Computed values

## MoP2 (C2/m)
r²SCAN results
elastic tensor component C44: 129 GPa
elastic tensor component C55: 129 GPa
elastic tensor component C66: 116 GPa
elastic tensor component C15: -11.8 GPa
elastic tensor component C25: -6.6 GPa
elastic tensor component C35: 7.8 GPa

## N2 Si1 Sr1 (Cmce)
r²SCAN results
remark: elastically unstable
elastic tensor component C44: 30.8 GPa
elastic tensor component C55: 36.1 GPa
elastic tensor component C66: -12.0 GPa

## NaMg(SO4)F (C2/c)
r²SCAN results
elastic tensor component C11: 102 GPa
elastic tensor component C12: 34.8 GPa
elastic tensor component C13: 34.7 GPa
elastic tensor component C22: 177 GPa
elastic tensor component C23: 42.5 GPa
elastic tensor component C33: 118 GPa

## CsRbCdPb (P21/m)
r²SCAN results
elastic tensor component C46: 2.6 GPa